Simulation summary

r2SCAN predicts that Ga₄Ni₄Y₃ (Immm) has an absorption cross section per particle volume (C_abs/V) for a small sphere immersed in water, 400 to 700 nm of 24 μm²/μm³ and an absorption cross section per particle volume (C_abs/V) for a small sphere immersed in water, 700 to 1350 nm of 4.9 μm²/μm³.
r²SCAN+rVV10 predicts that InCaSr₂O (P4/mmm) has an absorption cross section per particle volume (C_abs/V) for a small sphere immersed in water, 400 to 700 nm of 18 μm²/μm³ and an absorption cross section per particle volume (C_abs/V) for a small sphere immersed in water, 700 to 1350 nm of 10 μm²/μm³.
r2SCAN gives CoMgLa₂ (C2/m) an absorption cross section per particle volume (C_abs/V) for a small sphere immersed in water, 400 to 700 nm of 19 μm²/μm³ and an absorption cross section per particle volume (C_abs/V) for a small sphere immersed in water, 700 to 1350 nm of 5.7 μm²/μm³.
r²SCAN+rVV10 gives YSrTe₂ (R3̄m) an absorption cross section per particle volume (C_abs/V) for a small sphere immersed in water, 400 to 700 nm of 7.3 μm²/μm³ and an absorption cross section per particle volume (C_abs/V) for a small sphere immersed in water, 700 to 1350 nm of 25 μm²/μm³.
r2SCAN gives La2MgPd3Sb4 (P-4m2) an absorption cross section per particle volume (C_abs/V) for a small sphere immersed in water, 400 to 700 nm of 14 μm²/μm³ and an absorption cross section per particle volume (C_abs/V) for a small sphere immersed in water, 700 to 1350 nm of 6.3 μm²/μm³.
r2SCAN predicts that VRh2Cu (Fm-3m) has an absorption cross section per particle volume (C_abs/V) for a small sphere immersed in water, 400 to 700 nm of 6.5 μm²/μm³ and an absorption cross section per particle volume (C_abs/V) for a small sphere immersed in water, 700 to 1350 nm of 2.4 μm²/μm³.
r2SCAN gives Pd4Te3Se2 (C2/m) an absorption cross section per particle volume (C_abs/V) for a small sphere immersed in water, 400 to 700 nm of 21 μm²/μm³ and an absorption cross section per particle volume (C_abs/V) for a small sphere immersed in water, 700 to 1350 nm of 2.8 μm²/μm³.
r2SCAN predicts that PdTeS (C2/m) has an absorption cross section per particle volume (C_abs/V) for a small sphere immersed in water, 400 to 700 nm of 28 μm²/μm³ and an absorption cross section per particle volume (C_abs/V) for a small sphere immersed in water, 700 to 1350 nm of 3.0 μm²/μm³.